Formula	Space group	Case	Method	Result
Mg5Rh6Si	Cmmm	-	GGA-PBEsol	electronic DOS in a window of about ±0.4 eV centered on the Fermi energy 0.521 states/eV per atom
Nb-Pd-Al compound Nb2PdAl3	P6_3/mmc, hexagonal	-	r²SCAN	electronic DOS in a window of about ±0.4 eV centered on the Fermi energy 0.398 states/eV per atom
tungsten titanium molybdenum telluride (WTiMo2Te8)	P1, triclinic	neutral point defect Va_Te (site 2 of 8), 24-atom cell	MS0	electronic DOS in a window of about ±0.4 eV centered on the Fermi energy 0.197 states/eV per atom
Ba6RuPtPd8Au8	P2, monoclinic	-	GGA-PBEsol	electronic DOS in a window of about ±0.4 eV centered on the Fermi energy 0.446 states/eV per atom; mixing enthalpy with respect to P2 Ba3PtPd4Au4 and P2 Ba3RuPd4Au4 -5.014 meV/atom